Calculated properties

formula; space group; functional; formation energy per atom [eV/atom]
OsAgS₃; R3c, no. 161; WC; -0.03